Relaxed structures from a DFT study of interstitial O near the interface of SiO2 on Si0.75Ge0.25(001) strained to Si

They can include metastable forms and reference structures, such as a clean host or a free molecule. Learned potentials proposed many of the starting structures, and made any amorphous part.

A periodic cell (Ge40H12O139Si226), relaxed in HSE06:
417
Lattice="10.8886 10.8886 0 -10.8886 10.8886 0 0.5327 0.1803 30.2467" pbc="T T T"
O 2.971 8.144 0.064
O -8.066 8.205 0.173
O -2.524 2.786 0.271
Si 1.954 6.891 0.315
O -2.549 13.59 0.281
Si -6.949 9.328 0.647
Si 4.009 9.299 0.63
Si -6.423 14.929 0.607
Si 4.45 15.022 0.621
Si 1.674 17.99 0.612
Si 1.286 1.289 0.707
Si 1.31 12.144 0.716
Si 7.301 12.499 0.739
Si -3.464 7.401 0.802
Si -1.845 9.182 0.802
Si -3.628 12.451 0.795
Si -3.404 18.255 0.78
Si -1.716 19.992 0.753
Si -1.423 3.862 0.883
Si -1.429 14.656 0.858
O 0.661 7.339 1.134
Si 2.933 5.356 1.81
Si 2.848 16.312 1.847
Si -2.587 5.566 2.033
Si -5.326 8.217 1.982
Si 5.627 8.201 1.966
Si -8.069 10.937 1.978
Si 2.832 10.881 1.973
Si 5.694 13.649 2.043
Si -2.55 16.402 1.991
Si 0.109 19.09 1.984
Si 8.318 10.87 2.075
Si -5.19 13.629 2.064
Si 0.065 2.633 2.173
Si -0.128 8.332 2.152
Si -2.64 10.889 2.17
Si 0.076 13.482 2.181
Si 4.227 6.775 3.248
Si 1.517 4.108 3.286
Si -6.695 6.787 3.283
Si -6.692 12.308 3.333
Si 4.218 12.279 3.306
Si 1.527 14.956 3.308
Si -3.909 4.154 3.407
Si -9.415 9.561 3.351
Si 1.46 9.568 3.38
Si 6.887 9.571 3.403
Si -3.891 15.037 3.4
Si -1.177 17.695 3.386
Si -1.311 6.859 3.519
Si -4.074 9.569 3.454
Si -1.262 12.186 3.542
Si 9.623 12.193 3.509
Ge 0.139 5.436 4.749
Si -8.027 8.181 4.674
Si 2.867 8.158 4.651
Si 2.883 13.637 4.708
Si -8.025 13.681 4.709
Ge -5.347 16.345 4.746
Si -2.576 19.086 4.713
Si -2.581 2.766 4.779
Si -2.684 8.223 4.823
Ge -5.413 10.939 4.816
Ge 5.519 10.916 4.778
Si -2.577 13.656 4.793
Ge 0.159 16.295 4.754
Ge 5.521 16.341 4.759
Ge 0.125 21.728 4.835
Ge 0.119 10.837 4.875
Ge 1.532 6.835 6.138
Si 4.16 9.501 6.12
Ge -9.376 12.303 6.149
Ge -3.939 17.74 6.144
Ge 1.532 17.721 6.14
Si -1.222 4.071 6.167
Ge -4.005 6.837 6.211
Si -6.752 9.513 6.157
Si -1.291 9.499 6.225
Ge -3.963 12.31 6.187
Ge 1.521 12.295 6.17
Ge 6.93 12.303 6.175
Si -6.697 14.983 6.154
Si -1.218 14.959 6.178
Si 4.184 14.965 6.157
Si -1.27 20.38 6.189
Si -2.584 5.429 7.525
Si 2.87 5.452 7.547
Si 0.11 8.16 7.538
Si 5.54 8.204 7.523
Si -8.057 10.888 7.539
Si 2.854 10.868 7.527
Si 8.293 10.89 7.545
Si 5.546 13.651 7.549
Si -2.578 16.327 7.519
Si 2.866 16.333 7.549
Si 0.111 19.051 7.533
Si 0.115 2.739 7.559
Si -5.388 8.21 7.57
Si -2.605 10.903 7.571
Si 0.121 13.627 7.568
Si -5.347 13.663 7.553
Si 1.511 4.074 8.892
Si -1.244 6.798 8.881
Si 4.2 6.843 8.906
Si -3.982 9.542 8.906
Si 1.481 9.516 8.882
Si 6.915 9.539 8.889
Si -6.71 12.283 8.868
Si -1.258 12.277 8.926
Si 4.184 12.273 8.864
Si 9.628 12.269 8.913
Si -3.937 14.982 8.894
Si 1.511 14.963 8.9
Si 6.95 14.971 8.897
Si -1.242 17.692 8.88
Si 4.176 17.724 8.932
Si 1.471 20.409 8.887
Si -2.601 8.164 10.223
Si -2.601 19.055 10.22
Ge 0.114 5.413 10.269
Si 2.844 8.204 10.278
Ge -5.371 10.926 10.273
Ge 0.107 10.867 10.286
Ge 5.525 10.919 10.266
Ge 10.987 10.868 10.289
Si -8.014 13.632 10.271
Si -2.599 13.647 10.301
Si 2.879 13.626 10.269
Si 8.29 13.636 10.298
Ge -5.315 16.339 10.282
Ge 0.112 16.306 10.272
Ge 5.572 16.333 10.285
Si 2.827 19.095 10.292
Si -1.292 9.479 11.634
Si 9.59 9.481 11.638
Si -1.237 4.07 11.695
Ge -3.919 6.833 11.697
Ge 1.509 6.796 11.68
Ge 6.971 6.836 11.696
Si -6.734 9.577 11.676
Si 4.16 9.575 11.673
Ge -9.362 12.26 11.675
Ge -4.005 12.313 11.711
Ge 1.53 12.259 11.675
Ge 6.883 12.308 11.711
Si -6.671 14.964 11.68
Si -1.238 14.965 11.698
Si 4.218 14.958 11.682
Ge 1.499 17.686 11.691
Si 0.141 2.721 13.037
Si 0.041 8.116 13.008
Si -5.346 8.242 12.988
Si 5.543 8.242 12.99
Si -2.663 10.823 12.98
Si 8.221 10.822 12.985
Si 0.142 13.611 13.035
Si 0.033 19.007 13.014
Si -2.559 5.43 13.09
Si 2.912 5.428 13.065
Si -8.038 10.906 13.132
Si 2.855 10.905 13.13
Si -2.56 16.323 13.093
Si 2.912 16.316 13.064
Si -5.367 13.682 13.162
Si 5.522 13.678 13.165
Si -1.279 12.18 14.238
Si 9.605 12.18 14.239
Si 1.42 9.439 14.313
Si 1.418 20.328 14.314
Si 1.551 4.048 14.395
Si 4.259 6.889 14.362
Si -4.016 9.528 14.412
Si 6.87 9.528 14.418
Si 1.549 14.939 14.394
Si 4.258 17.779 14.361
Si -1.252 6.805 14.485
Si -3.918 15.025 14.493
Si 6.971 15.024 14.494
Si -1.257 17.697 14.491
Si -6.72 12.313 14.554
Si 4.169 12.309 14.557
Si 0.006 10.761 15.582
Si 10.894 10.762 15.58
Si 2.803 8.159 15.696
Si -2.516 13.538 15.679
Si 8.369 13.537 15.684
Si 2.804 19.05 15.696
Ge 0.199 5.41 15.79
Ge 5.767 5.749 15.834
Ge -5.122 5.752 15.833
Si -2.635 8.217 15.794
Si 8.254 8.221 15.799
Ge 0.2 16.303 15.79
Si 3.009 2.972 15.943
Ge -5.314 10.918 15.887
Ge 5.57 10.914 15.896
Si 3.006 13.861 15.94
O 1.063 0.9 16.292
O 1.06 11.78 16.31
Si -0.82 3.624 16.957
Si -0.82 14.515 16.953
Si 4.2 4.606 17.071
Si 1.805 6.571 17.102
Si -6.929 9.617 17.087
Si 3.957 9.606 17.094
Si -1.485 9.758 17.073
Si 9.407 9.762 17.078
Si -3.595 12.056 17.127
Si 7.291 12.054 17.133
Si 4.197 15.496 17.066
Si 1.807 17.464 17.103
Si 0.798 2.016 17.435
O 2.304 2.631 17.442
Si 0.797 12.91 17.441
O 2.303 13.523 17.44
Ge -3.957 7.182 17.501
Ge 6.934 7.18 17.5
O 3.018 5.607 17.633
O -2.526 10.911 17.623
O 8.363 10.913 17.629
O 3.017 16.496 17.631
H -7.862 10.545 17.78
H 3.024 10.532 17.791
H -1.261 4.006 18.31
O -5.872 14.877 18.335
H -1.263 14.898 18.305
O 5.014 14.873 18.327
O 1.087 7.216 18.409
O -0.907 8.964 18.386
O -4.088 12.918 18.419
O 6.796 12.914 18.426
O 1.092 18.11 18.412
O -0.902 19.857 18.391
Si -5.553 8.575 18.613
Si 5.336 8.561 18.616
O 0.295 1.227 18.754
O 0.295 12.143 18.772
O -3.351 4.48 19.14
Si -0.264 7.683 19.148
Si -4.571 14.305 19.091
Si 6.309 14.303 19.091
O -3.344 15.371 19.14
O -1.305 6.43 19.19
O -1.299 17.322 19.191
Si -0.258 18.576 19.152
Si -2.881 6.027 19.382
O 5.927 9.859 19.447
Si -2.875 16.919 19.379
O -4.959 9.865 19.456
O -6.13 7.548 19.762
O 4.774 7.535 19.776
Si 0.035 1.264 20.343
Si 0.025 12.155 20.359
O 0.161 8.167 20.628
O -5.044 14.004 20.589
O 5.824 14.008 20.586
O 0.168 19.06 20.633
O -1.56 12.091 20.737
O 9.341 12.1 20.73
O 0.682 2.639 20.855
Si 5.643 10.42 20.942
O 0.659 13.52 20.908
O -3.135 6.312 20.972
Si -5.247 10.419 20.954
O -10.18 10.809 20.96
O 0.701 10.804 20.957
O -6.236 11.689 21.015
O 4.645 11.684 20.998
O -3.133 17.21 20.967
O -7.624 13.874 21.233
O 3.246 13.862 21.24
Si -6.315 7.683 21.369
Si 4.59 7.682 21.383
Si 4.705 13.237 21.448
O 7.047 10.909 21.541
Si -6.169 13.244 21.454
O 1.608 4.989 21.623
Si 0.052 9.46 21.589
O -3.845 10.897 21.569
O 1.596 15.873 21.645
Si 0.056 20.354 21.593
O 3.07 7.274 21.737
O 3.052 18.167 21.721
Si 1.786 3.369 21.767
O -5.952 9.212 21.779
O 4.949 9.214 21.78
O -1.527 9.724 21.845
O 9.364 9.732 21.836
Si -2.292 11.148 21.844
Si 8.599 11.155 21.827
Si 1.778 14.253 21.8
O -5.35 6.694 22.192
O 5.557 6.703 22.219
Si -3.865 6.108 22.409
Si -3.842 17.008 22.414
Si 2.344 6.087 22.555
Si 2.337 16.984 22.555
O -3.917 4.553 22.872
O -3.888 15.452 22.876
O 0.798 9.178 22.983
O -5.666 13.429 22.982
O 5.208 13.41 22.976
O 0.793 20.078 22.992
O 1.502 2.833 23.259
O -2.151 11.835 23.289
O 8.725 11.838 23.275
O 1.521 13.729 23.301
O 3.47 5.251 23.359
O 3.48 16.164 23.352
O -3.165 6.949 23.601
O -3.117 17.852 23.59
O 1.349 6.714 23.651
O 1.347 17.615 23.654
Si -4.674 14.392 23.826
Si 6.193 14.376 23.822
H 1.954 3.229 24.007
H 1.951 14.154 24.048
Si 0.675 8.086 24.162
Si 0.693 18.992 24.18
O -0.859 7.772 24.458
O -0.836 18.693 24.52
Si -2.785 12.099 24.739
Si 8.063 12.071 24.718
O -3.677 13.446 24.67
O 7.193 13.432 24.664
Si 3.912 5.09 24.892
Si -2.277 7.218 24.926
O -5.548 15.243 24.889
O 5.318 15.214 24.892
Si 3.925 16.013 24.884
Si -2.265 18.124 24.938
O 7.154 10.78 25.129
O -3.674 10.809 25.193
O 2.751 4.142 25.526
O 1.365 8.648 25.489
O 2.726 15.137 25.543
O 1.426 19.548 25.488
O 4.017 6.534 25.593
O 4.099 17.456 25.567
O -2.101 5.818 25.732
O -1.547 12.352 25.743
O -2.098 16.72 25.741
O 9.281 12.279 25.755
O -2.906 8.358 25.898
O 7.96 8.365 25.899
O -5.416 8.83 25.974
O 5.446 8.789 25.962
Si 6.877 9.544 26.148
H -7.982 10.597 26.142
H 2.787 10.639 26.129
Si -3.969 9.548 26.176
O 0.817 2.474 26.262
O 0.784 13.576 26.412
Si -6.295 7.646 26.665
Si 4.527 7.64 26.661
Si -8.689 9.43 26.678
Si 2.123 9.447 26.669
Si -0.691 2.171 26.817
Si 2.064 3.369 26.769
Si -0.713 13.13 26.877
Si 2.047 14.478 26.852
O -1.402 3.599 27.15
Si -1.816 5.174 27.19
O -1.503 14.51 27.219
Si -1.892 16.088 27.216
O -7.603 8.368 27.294
O 3.245 8.419 27.267
O -7.681 13.373 27.482
O 6.93 10.196 27.638
O 3.167 13.557 27.553
O -5.58 15.014 27.628
O 5.393 15.036 27.649
O -3.915 10.143 27.689
O 1.533 4.435 27.82
O -5.407 6.818 27.751
O 5.37 6.807 27.778
O 1.051 9.918 27.791
O 1.628 15.676 27.837
O 1.134 20.825 27.791
O -0.576 6.005 27.859
O -0.699 16.925 27.95
O -3.178 5.346 28.049
O -5.416 12.319 27.973
O 5.385 12.349 27.983
O -3.283 16.264 28.009
O 10.375 12.047 28.077
O -0.536 12.071 28.096
Si -6.271 13.663 28.214
Si 4.612 13.74 28.242
Si -4.765 5.439 28.323
Si -4.86 16.311 28.307
Si 0.692 5.454 28.719
Si -4.68 11.098 28.748
Si 6.209 11.161 28.72
Si 0.125 10.765 28.813
Si 11.053 10.753 28.794
Si 0.586 16.427 28.809
O 1.81 6.536 29.171
O 9.954 9.732 29.418
O -0.986 9.783 29.473
O 1.394 17.624 29.533
H -3.203 7.329 29.616
O -5.76 10.202 29.56
O 5.199 10.253 29.596
H -3.166 18.19 29.597
O -3.628 11.792 29.748
O 7.299 11.902 29.65
O -6.458 13.976 29.796
O 4.425 14.063 29.818
O 0.031 15.36 29.874
O -5.077 16.197 29.914
O 5.851 16.248 29.927
H 2.368 2.409 29.974
O 0.057 4.66 29.961
H 2.412 13.274 30.005
O -9.918 11.249 30.098
O 0.986 11.242 30.087
